DFT results

Compound	System	Method	Average Au–OH bond length [Å]	Mean H-bond count with outer waters (solute as donor)	Average number of hydrogen bonds accepted from outer-sphere water molecules
[Au(OH)₄]⁻ anion in water	square-planar coordination, spin singlet	B3LYP-D4/C-PCM with 12 explicit outer waters	2.003	3.7	7.3